First-principles data

Na2ScTiO4 in P2/m, monoclinic by MACE-MPA-0 (machine-learned potential) (remark: without LO-TO splitting) -> highest phonon wavenumber at q = 0 (without LO–TO splitting) 508 cm^-1
VRh in Pmma, orthorhombic, in the unit cell of TaRh by r2SCAN -> elastic Debye temperature θD 247.6 K
Pt2Ag5Au5 in Pmmm, -1% uniaxial strain along [010] by PBEsol -> mean atomic volume 16 A^3/atom
In3Ga2As3Sb2 in I-4m2, tetragonal, -0.8% strain applied along the [100] axis by r2SCAN -> mean atomic volume 29 A^3/atom
TiMn2S6 in P-3m1, trigonal by LDA -> total magnetic moment per atom 0.6 μ_B/atom
BaAuAgGe2 in I-4m2, tetragonal by r2SCAN -> mean atomic volume 23 A^3/atom
Sr2TiBiS6 in R-3, rhombohedral by MACE-MPA-0 (machine-learned potential) -> incompressibility 54 GPa
Ta8Nb3 in C2/m, monoclinic by PBEsol -> mean atomic volume 18 A^3/atom
9R perovskite BaSiO3 by HSE06 -> calculated Eg^dir 5.688 eV, G_VRH 94.45 GPa, VRH Young's modulus 233.5 GPa, c11 272.7 GPa, c12 98.36 GPa, c13 42.19 GPa
La2Cu2Ag in Immm, orthorhombic by PBEsol -> DOS near EF (about ±0.2 eV) 0.674 states/eV per atom
hexagonal SrNiO3 in P63/mmc, +2.4% biaxial strain in the (11-20) plane, other dimensions held by AM05 -> strain energy 10.57 meV atom⁻¹, ⟨σ∥⟩ (tension positive) 5.644 GPa
Ag3BrI2 in Imm2, orthorhombic by PBEsol -> calculated E_gap 1.1 eV
Sr2PdAl in R3m, rhombohedral by HSE06 -> calculated E_gap 0.0 eV
Fe2Mn in P-3m1, trigonal by MEAM (force field) (remark: without LO-TO splitting) -> highest phonon wavenumber at q = 0 (without LO–TO splitting) 256 cm^-1
Li2RhGa in F-43m, -2.4% biaxial strain in the (001) plane by rev-vdW-DF2 (remark: without LO-TO splitting) -> highest phonon wavenumber at q = 0 (without LO–TO splitting) 445 cm^-1
WPO4F in C2/c, monoclinic, biaxially strained by +2% in the (001) plane by r2SCAN -> mean atomic volume 14 A^3/atom
ordered Mn2Ga0.5Al0.5 in Cmmm, orthorhombic by optB88-vdW -> calculated E_gap 0.0 eV
W2RuCo in P4/mmm, tetragonal by r2SCAN -> DOS near EF (about ±0.2 eV) 0.754 states/eV per atom, Fermi velocity averaged over the Fermi surface 5.267 10⁵ m/s, G_VRH 132.2 GPa, VRH Young's modulus 347.6 GPa, c11 410.1 GPa, c12 306.9 GPa
LiRuO3 in R-3, rhombohedral by SevenNet-l3i5 (machine-learned potential) -> minimum optical phonon frequency ω_min at the Γ point (imaginary modes negative) 98.08 cm^-1
Na3PSe4 in Pmn2_1, orthorhombic by PBEsol -> hole eff. mass (directional harmonic avg.) 1.792 m_0
Hf5Mn4Ru in P4/mmm, tetragonal by PBEsol (remark: doubtful) -> total magnetic moment per atom 0.1 μ_B/atom
Hf3GeN in Cmcm, orthorhombic, biaxially strained by +0.8% in the (100) plane by PET-MAD-S 1.6 (machine-learned potential) -> mean atomic volume 16 A^3/atom
Zr3As4 in I-43d by SevenNet-l3i5 (machine-learned potential) -> enthalpy of formation -0.9 eV/atom
MgSc3C in Cmmm, orthorhombic by MACE-MPA-0 (machine-learned potential) (remark: without LO-TO splitting) -> highest phonon wavenumber at q = 0 (without LO–TO splitting) 411 cm^-1